## thulium telluride (TmTe₃) (Cmcm)
r²SCAN+rVV10 results
width of hyperbolic range: 2.00 eV
mean interband ε2 from 800 to 2500 nm: 17

## SrLaZn2 (P4/mmm)
DFT-r2SCAN results
width of hyperbolic range: 0.00 eV
mean interband ε2 from 800 to 2500 nm: 34